First-principles data

triclinic NaC9H7O7 (space group No. 2) by DFT-PBEsol => static dielectric constant 5
LiNCO (space group R3m) by DFT-PBEsol => static dielectric constant 8